{"formula": "TiNbO4", "sg": "Cmmm", "case": "(100) surface, 16.6 Å film", "xc": "DFT-r2SCAN", "work function [eV]": 4.67}
{"formula": "In6P4SbAs", "sg": "Cm", "xc": "DFT-PBEsol", "energy of mixing from In3P2As and In3P2Sb in the Imm2 structure [meV/atom]": 3.495}
{"formula": "ordered Ge0.25Si0.75O2", "sg": "P-4", "case": "neutral Si vacancy defect (site 2 of 2), calculated in a cell of 24 atoms", "xc": "HSE06@PBE", "computed widest gap near the Fermi level [eV]": 2.958, "computed gap between filled and empty levels [eV]": 2.539, "net spin moment of the cell [μB]": 4, "largest spin moment on one atom [μB]": 0.503}
{"formula": "Sn3SiGe2O12", "sg": "P2", "xc": "MACE-MPA-0 (machine-learned potential)", "formation energy [eV per atom]": -1.83}
{"formula": "Ni6CoMn", "sg": "P4/mmm", "case": "neutral Ni vacancy defect (next to 4 Co and 8 Ni), pure-element reservoirs, 32-atom supercell", "xc": "MACE-MPA-0 (machine-learned potential)", "formation energy [eV]": 1.82}
{"formula": "ordered Ga0.5Al0.5Sb", "sg": "R3m", "case": "(11-20) surface, d_slab = 8.8 Å", "xc": "PBE0@PBE", "computed band gap [eV]": 1.88}
{"formula": "Mg2SnPCl3", "sg": "P4/mmm", "case": "Si substituting for P, 1 in 4", "xc": "DFT (LDA)", "lattice constant a [Å]": 5.356, "lattice constant c [Å]": 5.392, "mean distance from the doped site to its 6 nearest neighbours [Å]": 2.677, "change in volume per atom [%]": 0.619}
{"formula": "W2SSe3", "sg": "P21/m", "case": "sheet, 1 layer", "xc": "GLLB-SC", "hole mass (harmonic mean over directions) [m_e]": 0.445}
{"formula": "c-sodium tetrathioantimonate", "case": "(001) surface, d_slab = 7.1 Å", "xc": "DFT (LDA)", "remark": "doubtful: it includes the strain energy of another functional's geometry", "surface energy [J/m²]": 0.41}
{"formula": "BiSbS3", "sg": "P21/m", "case": "freestanding sheet, 2-layer stack", "xc": "DFT-r2SCAN", "remark": "doubtful", "hole mass (harmonic mean over directions) [m_e]": 1.285}
{"formula": "ordered Ge1.5Si1.5C", "sg": "Pmm2", "case": "B at the Ge position (site 5 of 6), doped with 8.33% boron", "xc": "GFN1-xTB (tight binding)", "density of states within about 0.4 eV of the Fermi level [states/eV per atom]": 0.132}
{"formula": "PbBr2", "case": "sheet", "xc": "DFT-PBE", "computed band gap [eV]": 2.67}
{"formula": "tetragonal tin(II) fluoride", "xc": "HSE06@PBE", "computed band gap [eV]": 4.05}
{"formula": "ordered HgS0.5Se0.5", "sg": "P3m1", "case": "(11-20) surface, d_slab = 8.5 Å", "xc": "PBE+D3(BJ)", "electron affinity [eV]": 4.57}
{"formula": "Sb", "case": "(11-20) film, about 11 Å thick, with Sn for the outermost Sb", "xc": "DFT-PBEsol", "work function [eV]": 4.10}
{"formula": "VAsO5", "sg": "P-1", "xc": "MACE-MPA-0+D3(BJ) (machine-learned potential)", "remark": "doubtful: it relaxed to a cell whose proportions differ from the given one's by over 8%", "lowest optical phonon at the zone centre (negative if imaginary) [cm⁻¹]": 87.90}
{"formula": "Al4NiCoRu2", "sg": "R-3m", "case": "neutral Ni vacancy defect, calculated in a cell of 32 atoms", "xc": "AM05", "density of states within about 0.4 eV of the Fermi level [states/eV per atom]": 0.338}
{"formula": "stage-1 LiC6", "case": "(10-10) surface, d_slab = 14.9 Å", "xc": "PBE+D3", "work function [eV]": 5.53}
{"formula": "vanadium aluminium carbide MAX phase", "xc": "DFT-PBEsol", "density of states within about 0.2 eV of the Fermi level [states/eV per atom]": 0.550}
{"formula": "SiC (carborundum)", "sg": "Ama2", "case": "(100) surface, d_slab = 7.2 Å", "xc": "DFT-PBEsol", "surface energy [J/m²]": 0.79, "experiment": "SiC (hexagonal, P63mc): mean surface energy = 3 J/m²"}
{"formula": "AlSrGe", "case": "(11-20)-oriented film, with a thickness of about 11 Å, orientation given in the ordered crystal's own axes", "xc": "DFT-r2SCAN", "work function [eV]": 3.74}
{"formula": "SiAl2", "sg": "P-3m1", "case": "(10-10) surface, d_slab = 17.2 Å", "xc": "DFT-PBE", "density of states within about 0.2 eV of the Fermi level [states/eV per atom]": 0.391}
{"formula": "Mo", "sg": "Im-3m", "xc": "DFT-PBE", "lattice constant a [Å]": 3.162, "experiment": "a = 3.147 Å (bcc, 293 K)"}
{"formula": "SiGe", "sg": "Cm", "case": "neutral Si interstitial, 36-atom cell, Ge-rich", "xc": "DFT-PBE", "formation energy [eV]": 3.48}
{"formula": "MgZn3S4", "sg": "P3m1", "case": "(11-20) surface, 3.8 Å film", "xc": "DFT-PBEsol", "surface energy [J/m²]": 0.43}
{"formula": "ordered PbS0.5Se0.5", "sg": "P4mm", "case": "(110) surface, d_slab = 12.3 Å", "xc": "DFT-PBE", "electron affinity [eV]": 3.31}
{"formula": "SnCu3", "sg": "P63/mmc", "xc": "WC", "density of states within about 0.4 eV of the Fermi level [states/eV per atom]": 0.263}
{"formula": "YSi2TaO8", "sg": "I-4m2", "case": "neutral O vacancy defect (site 2 of 2), calculated in a cell of 36 atoms", "xc": "DFT-PBE", "mean outward shift of the defect site's first shell of neighbours [Å]": -0.223, "largest shift of a host atom [Å]": 0.243}
{"formula": "Al2AgCuS2Se2", "sg": "P1", "xc": "DFT-PBE", "mean distance from Ag to its 4 nearest neighbours [Å]": 2.589}
{"formula": "Ga4Tl3RbSe4Te4", "sg": "C222", "xc": "DFT (LDA)", "electron effective mass [electron masses]": 0.16}
{"formula": "ordered MoS0.5Se1.5", "sg": "P3m1", "case": "neutral F at an interstitial site, calculated in a cell of 24 atoms", "xc": "DFT (LDA)", "remark": "doubtful", "net spin moment of the cell [μB]": 0.000, "largest spin moment on one atom [μB]": 0.000}
{"formula": "Pt2PdTiSi3Ge", "sg": "Pm", "xc": "DFT-r2SCAN", "remark": "doubtful: it includes the strain energy of another functional's geometry", "energy of mixing from TiPt3Si3Ge and TiPd3Si3Ge in the Pm structure [meV/atom]": -11.76}